Relaxed structures from a DFT study of interstitial H in amorphous In-Ga-Zn oxide (In:Ga:Zn = 3:1:2)

They can include metastable forms and reference structures, such as a clean host or a free molecule. Learned potentials proposed many of the starting structures, and made any amorphous part.

A periodic cell (Ga12HIn36O96Zn24, charge +1), relaxed in r2SCAN:
169
Lattice="12.8884 0 0 0 12.8884 0 0 0 12.8884" pbc="T T T"
O 3.332 5.791 0.014
Zn 3.454 1.117 0.055
In 0.597 12.335 0.149
O 9.768 10.304 0.161
O 9.07 0.314 0.307
In 9.165 5.04 0.253
O 10.503 6.867 0.375
O 12.674 9.815 0.396
O 4.345 2.832 0.453
In 6.475 3 0.477
O 8.601 2.826 0.773
O 4.785 10.434 1.095
O 1.942 1.026 1.209
O 0.448 7.177 1.175
Zn 11.183 10.756 1.356
Ga 5.674 12.238 1.401
In 0.328 2.415 1.527
O 0.269 4.519 1.5
O 7.947 7.58 1.47
In 6.401 9.116 1.465
Zn 6.516 6.04 1.641
O 5.042 7.378 1.64
In 1.38 9.058 1.6
O 7.355 11.373 1.602
Ga 8.4 1.305 1.881
O 12.325 12.361 1.871
O 6.545 1.127 1.981
O 2.099 11.012 2.003
In 11.738 6.034 2.052
O 11.156 2.184 2.165
O 6.008 4.213 2.193
Zn 4.154 3.586 2.308
O 9.775 5.145 2.293
O 3.02 5.024 2.781
Zn 2.898 0.969 2.926
O 4.562 12.424 2.911
O 2.78 8.536 3.128
In 3.941 10.38 3.117
O 9.15 0.329 3.232
O 10.448 10.873 3.167
Zn 11.077 0.368 3.266
In 9.002 6.958 3.306
O 11.008 7.527 3.342
O 1.134 2.496 3.446
O 6.03 9.7 3.421
In 8.394 11.054 3.442
In 3.796 6.747 3.539
In 0.725 11.708 3.479
O 8.322 2.915 3.553
O 0.175 9.665 3.594
In 10.331 3.571 3.668
O 7.064 6.305 3.735
O 4.163 2.223 3.776
In 1.254 4.6 3.789
In 5.742 0.79 4.041
O 12.048 4.879 3.995
In 6.812 4.158 4.148
O 8.716 8.987 4.279
O 2.202 -0.001 4.441
In 11.044 9.376 4.447
O 1.687 6.569 4.68
O 12.369 0.073 4.761
In 6.691 8.322 4.787
O 7.32 12.221 4.79
Zn 8.478 1.352 4.856
In 1.462 8.735 4.967
Zn 11.542 6.388 5.087
O 10.216 2.111 5.249
O 5.09 4.598 5.162
O 3.5 10.227 5.188
O 9.662 5.748 5.265
O 4.758 7.413 5.305
In 0.935 1.742 5.359
O 6.67 1.963 5.518
Zn 3.75 3.25 5.498
O 1.933 3.889 5.719
O 12.019 8.061 5.875
H 8.39 4.757 6.215
O 1.068 10.572 6.218
In 2.945 11.954 6.22
O 6.321 9.749 6.423
O 10.834 10.567 6.442
Ga 6.637 11.537 6.375
O 5.13 12.656 6.357
O 7.276 7.219 6.48
Zn 4.16 8.917 6.46
O 7.553 4.437 6.63
In 2.084 5.962 6.649
O 12.53 2.806 6.723
In 5.676 5.836 6.715
Zn 9.142 6.769 6.703
In 12.531 12.034 6.738
Ga 10.831 2.158 6.946
O 2.224 8.131 6.887
O 1.445 0.498 6.97
Ga 5.629 1.491 6.996
O 3.939 2.12 7.114
Zn 11.047 8.819 7.398
Zn 9.687 11.768 7.457
O 11.058 0.439 7.661
O 3.839 5.563 7.651
O 7.811 12.018 7.709
O 0.519 5.515 7.946
In 1.072 9.45 8.043
O 9.695 3.02 8.08
Ga 0.401 3.696 8.133
O 9.391 7.971 8.148
In 6.937 8.526 8.085
Ga 7.934 3.479 8.191
O 6.543 2.27 8.437
O 4.625 8.962 8.397
O 3.128 11.777 8.374
In 2.708 1.152 8.612
O 12.84 11.191 8.736
O 6.166 6.593 8.811
O 12.297 8.498 8.901
O 1.994 3.196 9.04
Zn 4.335 7.18 9.227
Zn 3.202 4.702 9.314
Ga 3.79 10.347 9.315
Zn 12.644 6.534 9.407
O 10.022 11.529 9.448
O 12.18 3.178 9.549
O 10.824 5.84 9.529
Zn 8.055 11.31 9.571
O 7.465 9.517 9.718
In 11.476 0.333 9.803
O 0.877 0.76 9.812
O 8.089 4.363 9.782
Ga 9.738 7.247 9.854
O 2.121 9.644 9.866
O 4.383 1.097 10.018
In 10.241 3.861 10.046
O 2.812 6.482 10.024
Ga 5.596 2.487 10.075
In 11.469 10.217 10.145
Zn 1.276 11.719 10.204
O 4.902 4.188 10.405
O 10.063 1.605 10.745
In 6.695 5.754 10.722
O 4.759 10.681 10.823
In 0.728 2.52 10.894
Zn 2.068 7.983 10.939
O 10.561 8.557 10.994
Zn 5.45 12.556 10.978
O 8.452 6.913 11.118
Zn 6.119 9.244 11.058
O 7.46 12.157 11.225
Zn 8.303 1.036 11.342
O 0.428 6.844 11.277
O 12.236 11.826 11.284
O 5.366 7.47 11.449
O 6.728 2.112 11.454
O 2.252 11.97 11.881
O 1.842 3.708 12.05
Zn 3.77 4.143 12.031
O 10.615 4.013 12.116
In 12.059 7.999 12.459
O 7.293 9.647 12.527
Zn 3.529 10.677 12.526
O 12.578 1.561 12.552
In 8.972 8.349 12.623
O 7.085 5.072 12.742
O 2.8 8.686 12.689
Ga 8.3 11.404 12.823
O 4.916 12.862 12.777
In 10.513 2.014 12.874
In 1.295 5.567 12.87
Ga 4.16 7.385 12.861

A periodic cell (Ga12HIn36O96Zn24, charge +1), relaxed in HSE06:
169
Lattice="12.8884 0 0 0 12.8884 0 0 0 12.8884" pbc="T T T"
Zn 3.485 1.181 0.108
O 3.308 5.783 0.079
In 0.569 12.379 0.115
O 9.746 10.273 0.16
O 9.109 0.261 0.276
In 9.195 5.03 0.269
O 10.498 6.859 0.351
O 12.655 9.782 0.402
O 4.388 2.873 0.467
In 6.515 3.013 0.498
O 8.624 2.77 0.823
O 4.773 10.431 1.106
O 1.951 1.051 1.227
O 0.45 7.172 1.161
Zn 11.174 10.748 1.341
Ga 5.644 12.21 1.393
O 0.263 4.513 1.465
O 7.944 7.588 1.455
In 6.375 9.098 1.453
In 0.332 2.421 1.551
Zn 6.519 6.069 1.604
O 5.019 7.38 1.64
In 1.368 9.066 1.593
O 7.352 11.405 1.585
Ga 8.397 1.17 1.797
O 12.333 12.349 1.85
O 6.549 1.132 1.956
In 11.755 6.046 2.044
O 2.11 10.996 2.026
O 11.169 2.17 2.161
O 6.035 4.25 2.188
Zn 4.186 3.617 2.328
O 9.802 5.164 2.28
Zn 2.924 0.947 2.946
O 3.045 5.026 2.867
O 4.571 12.435 2.916
In 3.931 10.39 3.14
O 2.722 8.562 3.166
O 10.402 10.918 3.15
Zn 11.051 0.339 3.275
O 9.105 0.382 3.275
In 9.012 6.981 3.288
O 11.003 7.561 3.3
O 6.002 9.658 3.394
In 8.353 11.048 3.438
O 1.108 2.515 3.475
In 3.756 6.802 3.518
In 0.731 11.716 3.461
In 10.36 3.578 3.637
O 0.135 9.701 3.59
O 8.343 3.072 3.672
O 7.072 6.372 3.72
O 4.19 2.221 3.77
In 1.26 4.597 3.822
In 5.79 0.814 3.997
O 12.057 4.897 3.963
In 6.827 4.283 4.133
O 8.706 9.002 4.256
In 11.01 9.409 4.414
O 2.19 12.886 4.448
O 1.629 6.567 4.686
O 7.197 12.141 4.729
O 12.374 0.054 4.756
In 6.677 8.325 4.786
Zn 8.497 1.488 4.862
Zn 11.527 6.414 5.047
In 1.336 8.7 4.975
O 10.28 2.132 5.241
O 5.162 4.544 5.246
O 9.667 5.806 5.237
O 3.563 10.287 5.204
O 4.741 7.39 5.281
In 0.923 1.718 5.359
Zn 3.773 3.227 5.507
O 6.69 1.865 5.557
O 1.965 3.905 5.729
O 12.031 8.093 5.82
H 8.431 4.678 6.239
O 1.081 10.562 6.221
In 2.953 11.959 6.241
Zn 4.118 8.899 6.423
O 6.331 9.725 6.417
O 10.847 10.571 6.409
Ga 6.615 11.516 6.366
O 7.234 7.218 6.482
O 5.116 12.605 6.514
In 2.086 5.963 6.634
O 12.561 2.798 6.742
O 7.602 4.46 6.711
In 5.671 5.834 6.746
Zn 9.084 6.747 6.705
In 12.546 12.019 6.728
Ga 10.859 2.157 6.949
O 2.193 8.13 6.858
O 1.46 0.495 6.966
Ga 5.647 1.444 7.037
O 3.965 2.105 7.125
Zn 11.049 8.818 7.362
Zn 9.705 11.767 7.437
O 11.086 0.434 7.656
O 3.826 5.618 7.669
O 7.83 11.989 7.667
O 0.552 5.52 7.955
In 1.077 9.453 8.037
O 9.715 2.992 8.099
Ga 0.426 3.706 8.139
O 9.401 7.972 8.124
In 6.899 8.526 8.078
Ga 7.954 3.454 8.23
O 4.597 8.958 8.374
O 3.054 11.765 8.423
O 6.563 2.25 8.468
In 2.717 1.163 8.608
O 12.838 11.185 8.727
O 6.162 6.592 8.823
O 12.295 8.505 8.867
O 2.011 3.188 9.031
Zn 4.311 7.174 9.192
Zn 3.215 4.695 9.324
Ga 3.774 10.332 9.315
Zn 12.622 6.537 9.393
O 10.028 11.512 9.427
O 10.807 5.853 9.53
Zn 8.054 11.301 9.537
O 12.206 3.244 9.57
O 7.428 9.522 9.693
In 11.467 0.309 9.794
O 0.861 0.779 9.808
O 8.111 4.35 9.81
Ga 9.738 7.274 9.834
O 2.119 9.596 9.846
O 4.394 1.095 10.011
In 10.258 3.875 10.045
Ga 5.612 2.477 10.1
O 2.874 6.449 10.118
In 11.477 10.214 10.126
Zn 1.293 11.737 10.162
O 4.924 4.178 10.418
In 6.717 5.759 10.722
O 10.089 1.588 10.755
O 4.741 10.663 10.821
In 0.726 2.525 10.891
Zn 2.061 7.968 10.942
O 10.581 8.564 10.979
Zn 5.428 12.539 10.987
O 8.437 6.962 11.08
Zn 6.113 9.228 11.056
O 7.46 12.144 11.207
Zn 8.314 1.019 11.327
O 0.418 6.841 11.273
O 12.212 11.825 11.271
O 6.743 2.103 11.484
O 5.397 7.45 11.502
O 2.196 11.923 11.88
O 1.857 3.721 12.004
Zn 3.783 4.174 12.042
O 10.593 3.992 12.112
In 12.052 7.987 12.454
O 7.278 9.637 12.536
Zn 3.506 10.673 12.533
O 12.592 1.579 12.563
In 8.963 8.337 12.612
O 7.141 5.065 12.738
O 2.791 8.674 12.698
In 1.283 5.557 12.844
Ga 8.282 11.364 12.796
O 4.877 12.848 12.781
In 10.527 2.012 12.873
Ga 4.14 7.369 12.857

A periodic cell (Ga12HIn36O96Zn24, charge +1), relaxed in r2SCAN:
169
Lattice="12.8884 0 0 0 12.8884 0 0 0 12.8884" pbc="T T T"
In 10.505 2.036 0.02
In 1.32 5.617 0.036
Ga 4.191 7.386 0.003
O 3.359 5.793 0.14
In 0.557 12.348 0.095
Zn 3.526 1.229 0.172
In 9.195 5.105 0.228
O 9.785 10.319 0.199
O 9.079 0.303 0.292
O 10.564 6.922 0.315
O 12.717 9.868 0.426
O 4.363 2.927 0.557
In 6.5 3.069 0.59
O 8.627 2.826 0.852
O 0.479 7.238 1.135
O 1.949 1.022 1.204
O 4.802 10.408 1.161
Zn 11.206 10.778 1.39
Ga 5.648 12.228 1.434
O 8.029 7.594 1.507
In 6.462 9.131 1.497
In 0.337 2.418 1.554
In 1.428 9.079 1.64
O 7.36 11.411 1.611
O 0.278 4.595 1.699
Zn 6.623 6.057 1.717
O 5.111 7.398 1.671
Ga 8.371 1.231 1.832
In 11.73 6.162 1.94
O 12.374 12.379 1.879
O 6.519 1.142 1.969
O 2.185 10.98 2.112
O 11.178 2.171 2.175
O 6.064 4.27 2.329
O 9.883 5.161 2.286
Zn 4.207 3.696 2.433
Zn 2.898 0.987 2.947
O 3.061 5.148 2.918
O 4.579 12.446 2.962
O 9.131 0.368 3.231
In 3.974 10.379 3.214
O 10.451 10.971 3.195
Zn 11.064 0.327 3.29
O 2.738 8.46 3.289
O 1.206 2.49 3.446
In 9.08 6.967 3.403
O 11.126 7.532 3.353
In 4.067 6.809 3.501
O 6.086 9.723 3.45
In 8.376 11.109 3.469
In 0.758 11.718 3.501
O 8.266 2.954 3.64
In 10.247 3.512 3.631
O 0.124 9.702 3.55
O 4.146 2.256 3.806
In 1.269 4.601 3.771
O 7.1 6.377 3.785
In 5.744 0.868 4.056
O 8.777 9.045 4.247
In 6.885 4.254 4.373
O 12.039 4.403 4.449
O 2.215 0.028 4.48
In 10.994 9.446 4.473
O 12.383 0.076 4.777
O 0.966 6.467 4.807
O 7.315 12.303 4.825
Zn 8.44 1.353 4.896
In 6.756 8.405 4.866
In 1.248 8.637 4.951
Zn 11.719 6.45 5.083
O 5.038 4.685 5.167
O 9.841 5.873 5.162
O 10.201 2.039 5.264
H 12.15 3.965 5.332
O 4.785 7.47 5.331
O 3.708 10.351 5.282
In 0.948 1.724 5.363
Zn 3.776 3.275 5.541
O 6.63 2.03 5.576
O 1.946 3.908 5.719
O 12.011 8.223 5.898
O 1.102 10.577 6.188
In 2.956 11.986 6.276
Ga 6.65 11.611 6.435
O 7.232 7.234 6.486
Zn 4.075 8.896 6.462
O 6.546 9.815 6.492
O 10.777 10.598 6.499
O 5.133 12.701 6.471
In 1.993 5.921 6.627
O 12.485 2.895 6.689
O 7.491 4.626 6.738
Zn 8.844 6.188 6.713
In 12.523 12.019 6.745
In 5.651 5.844 6.797
O 2.169 8.08 6.797
O 1.431 0.535 7.011
Ga 10.786 2.169 6.962
Ga 5.632 1.528 7.077
O 3.939 2.182 7.181
Zn 10.867 8.719 7.386
Zn 9.667 11.842 7.477
O 11.101 0.479 7.694
O 3.765 5.654 7.679
O 7.809 12.18 7.754
O 0.502 5.495 8.017
In 1.004 9.401 7.988
O 9.659 3.057 8.085
O 9.329 7.727 8.124
In 7.075 8.504 8.108
Ga 7.887 3.572 8.172
Ga 0.361 3.679 8.188
O 4.614 8.989 8.354
O 3.087 11.811 8.447
O 6.556 2.287 8.512
In 2.719 1.179 8.662
O 12.856 11.173 8.72
O 6.159 6.64 8.878
O 12.226 8.485 8.867
O 1.97 3.23 9.1
Zn 4.311 7.229 9.187
Zn 3.203 4.732 9.341
Ga 3.774 10.34 9.312
Zn 12.624 6.555 9.441
O 9.992 11.598 9.459
O 12.142 3.057 9.561
O 10.859 5.791 9.645
Zn 8.017 11.375 9.569
O 7.505 9.552 9.742
In 11.466 0.404 9.829
O 8.072 4.369 9.83
O 2.112 9.568 9.787
O 0.929 0.767 9.879
Ga 9.74 7.193 9.869
O 4.384 1.129 10.076
Ga 5.616 2.511 10.141
In 10.205 3.825 10.074
In 11.427 10.253 10.077
O 2.934 6.471 10.183
Zn 1.295 11.7 10.151
O 4.888 4.202 10.455
O 10.02 1.638 10.784
In 6.688 5.774 10.766
O 4.748 10.667 10.826
In 0.746 2.54 10.936
Zn 2.105 8.005 10.962
O 10.547 8.586 10.966
Zn 5.406 12.559 11.007
Zn 6.136 9.261 11.06
O 8.491 6.874 11.186
O 0.461 6.872 11.285
O 12.177 11.857 11.261
O 7.42 12.179 11.251
Zn 8.261 1.062 11.366
O 6.697 2.137 11.565
O 5.449 7.49 11.554
O 2.174 11.81 11.872
Zn 3.768 4.179 12.078
O 1.802 3.731 12.166
O 10.638 4.026 12.15
In 12.103 8.108 12.395
O 7.312 9.667 12.543
O 12.573 1.588 12.572
In 8.996 8.379 12.624
Zn 3.559 10.703 12.58
O 2.828 8.678 12.735
O 7.111 5.092 12.805
Ga 8.304 11.405 12.823
O 4.814 12.794 12.813

A periodic cell (Ga12HIn36O96Zn24, charge +1), relaxed in HSE06:
169
Lattice="12.8884 0 0 0 12.8884 0 0 0 12.8884" pbc="T T T"
In 10.519 2.018 0.014
In 1.312 5.605 0.028
In 0.549 12.396 0.069
Zn 3.547 1.264 0.204
O 3.337 5.795 0.17
O 9.761 10.295 0.201
O 9.097 0.278 0.283
In 9.222 5.056 0.277
O 10.548 6.888 0.312
O 12.692 9.809 0.422
O 4.394 2.957 0.561
In 6.525 3.078 0.591
O 8.643 2.793 0.877
O 0.477 7.216 1.128
O 1.959 1.052 1.224
O 4.794 10.416 1.16
Zn 11.207 10.759 1.366
Ga 5.632 12.211 1.429
O 8.028 7.612 1.513
In 6.441 9.126 1.492
In 0.342 2.422 1.578
In 1.409 9.078 1.626
O 7.356 11.422 1.612
O 0.287 4.59 1.706
Zn 6.634 6.077 1.703
O 5.1 7.395 1.657
Ga 8.373 1.171 1.8
In 11.738 6.162 1.945
O 12.387 12.358 1.854
O 6.528 1.145 1.959
O 2.183 10.961 2.114
O 11.191 2.148 2.167
O 6.095 4.286 2.319
O 9.913 5.151 2.304
Zn 4.238 3.721 2.447
Zn 2.907 0.985 2.975
O 3.082 5.152 2.983
O 4.587 12.453 2.963
In 3.959 10.393 3.218
O 10.437 10.991 3.178
Zn 11.054 0.281 3.288
O 9.112 0.393 3.254
O 11.123 7.555 3.32
O 2.691 8.477 3.286
In 9.093 6.99 3.404
O 6.028 9.667 3.433
O 1.186 2.499 3.478
In 4.027 6.867 3.464
In 8.37 11.118 3.466
In 0.763 11.719 3.481
In 10.271 3.474 3.613
O 0.112 9.726 3.56
O 8.284 3.018 3.705
O 4.163 2.258 3.799
In 1.275 4.602 3.792
O 7.126 6.4 3.776
In 5.771 0.886 4.016
O 8.763 9.072 4.227
In 6.906 4.32 4.357
O 12.023 4.399 4.447
O 2.203 0.011 4.484
In 10.983 9.467 4.452
O 12.389 0.054 4.775
O 0.945 6.466 4.807
O 7.255 12.258 4.79
Zn 8.443 1.402 4.912
In 6.745 8.399 4.86
In 1.207 8.639 4.952
Zn 11.718 6.47 5.074
O 5.101 4.632 5.226
O 9.843 5.962 5.174
O 10.222 2.036 5.278
H 12.137 3.963 5.323
O 4.772 7.45 5.295
O 3.7 10.366 5.279
In 0.926 1.697 5.364
Zn 3.787 3.264 5.55
O 6.635 1.951 5.593
O 1.966 3.937 5.725
O 12.001 8.255 5.867
O 1.106 10.573 6.215
In 2.955 11.981 6.293
Zn 4.055 8.877 6.428
Ga 6.644 11.593 6.426
O 7.203 7.232 6.483
O 6.554 9.798 6.479
O 10.788 10.615 6.475
In 1.996 5.931 6.62
O 5.123 12.648 6.581
O 12.5 2.891 6.695
Zn 8.833 6.206 6.726
In 12.531 12.006 6.748
O 7.518 4.641 6.78
In 5.662 5.827 6.818
O 2.144 8.08 6.776
O 1.441 0.532 7.005
Ga 10.801 2.169 6.976
Ga 5.638 1.488 7.098
O 3.949 2.153 7.178
Zn 10.869 8.741 7.368
Zn 9.685 11.847 7.474
O 11.126 0.478 7.705
O 3.765 5.681 7.676
O 7.826 12.159 7.726
O 0.516 5.506 8.01
In 1.005 9.4 7.993
O 9.668 3.039 8.106
O 9.324 7.761 8.116
In 7.059 8.503 8.095
Ga 7.898 3.565 8.192
Ga 0.377 3.694 8.18
O 4.589 8.991 8.329
O 6.56 2.288 8.518
O 3.034 11.805 8.482
In 2.722 1.193 8.658
O 12.851 11.171 8.73
O 6.16 6.642 8.882
O 12.223 8.496 8.851
O 1.979 3.231 9.085
Zn 4.304 7.228 9.164
Zn 3.218 4.735 9.336
Ga 3.765 10.328 9.306
Zn 12.601 6.554 9.429
O 10.003 11.574 9.453
O 12.16 3.127 9.571
O 10.832 5.812 9.649
Zn 8.021 11.371 9.553
O 7.456 9.568 9.711
In 11.458 0.373 9.831
O 8.088 4.367 9.845
O 2.112 9.539 9.772
O 0.917 0.791 9.879
Ga 9.732 7.23 9.855
O 4.397 1.13 10.061
In 10.214 3.84 10.076
In 11.443 10.252 10.089
Zn 1.328 11.725 10.116
Ga 5.627 2.508 10.15
O 2.966 6.462 10.211
O 4.9 4.195 10.462
O 10.046 1.622 10.79
In 6.714 5.786 10.763
O 4.729 10.656 10.823
In 0.736 2.557 10.925
Zn 2.095 7.988 10.958
O 10.568 8.592 10.97
Zn 5.389 12.546 11.013
O 8.459 6.951 11.141
Zn 6.133 9.251 11.061
O 7.426 12.171 11.246
O 0.454 6.858 11.284
O 12.158 11.863 11.271
Zn 8.27 1.052 11.363
O 6.715 2.145 11.573
O 5.461 7.474 11.573
O 2.143 11.798 11.874
O 1.805 3.746 12.129
Zn 3.774 4.2 12.083
O 10.625 3.999 12.15
In 12.087 8.064 12.395
O 12.592 1.611 12.585
In 8.984 8.363 12.63
O 7.299 9.658 12.555
Zn 3.536 10.69 12.576
O 2.82 8.668 12.736
O 7.167 5.091 12.803
Ga 8.29 11.381 12.814
O 4.808 12.809 12.818
Ga 4.179 7.375 12.877
